gaseous SnMeI, name: iodo(methyl)tin by binary-encounter-Bethe (BEB) theory on Hartree-Fock orbitals with an ωB97M-V threshold (remark: this method missed its lab check) => maximum total electron-impact ionization cross section 13.0 Å²
gaseous BiI, name: bismuth monoiodide by binary-encounter-Bethe (BEB) theory on G0W0 levels//ωB97X-D3(BJ) (remark: this method missed its lab check) => maximum total electron-impact ionization cross section 11.5 Å²